Simulation summary

PbTcO<sub>3</sub> (C222<sub>1</sub>)
functional: r²SCAN
atomic volume: 13 Å^3/atom

LuTa<sub>2</sub>B<sub>6</sub> (R-3m)
functional: r²SCAN
atomic volume: 10 Å^3/atom

Cu<sub>2</sub>B<sub>2</sub>O<sub>3</sub>I<sub>2</sub> (C2)
functional: r²SCAN
formation energy per atom: -1.5 eV per atom

HfTaC<sub>2</sub> (P4/mmm), (110) facet
functional: learned potential, on a structure that it relaxed and DFT didn't
MLIP adsorption energy of H (MLIP-relaxed structure, no DFT relaxation): 0.18 eV
MLIP adsorption energy of N (MLIP-relaxed structure, no DFT relaxation): 0.44 eV
E<sub>ads</sub>(H) − E<sub>ads</sub>(N) from an MLIP (MLIP-relaxed structure, no DFT relaxation): -0.26 eV

VSi<sub>2</sub> (I4/mmm)
functional: r²SCAN
magnetization M: 0.0 Bohr magnetons per atom

CaAg<sub>2</sub>GeSe<sub>4</sub> (I-42m)
functional: r²SCAN
magnetization M: 0.0 Bohr magnetons per atom

Y3BiS6 (Ia-3), (110) surface
functional: r²SCAN
surface energy per unit area: 0.6 J m⁻²

Sr<sub>3</sub>CuO<sub>2</sub>(O<sub>2</sub>)<sub>2</sub> (P2<sub>1</sub>/c)
functional: r2SCAN+U+rVV10
atomic volume: 14 Å^3/atom